Computed values

Formula, System, Theory, ⁶⁹Ga nuclear quadrupole coupling eQV_zz/h [MHz], Asymmetry of the EFG tensor, N↑ − N↓ in the atom's Voronoi cell [electrons], Site-projected net spin of s character (PAW sphere) [electrons], N_p↑ − N_p↓ in the atom's PAW sphere [electrons], d-orbital spin population in the atom's PAW sphere [electrons]
gallium nitride, "nitrogen-site sulfur adjacent to gallium-site cadmium (S_N–Cd_Ga), charge +1, spin 1/2, about C1 symmetry, nucleus: Ga with 4 N at 1.93 to 1.95 Å, 1.95 Å from the atom with the most spin, the lower in isotropic coupling's size of 2 such", HSE06 hybrid DFT, 12.6, 0.40, -0.005, -0.005, -0.008, 0.009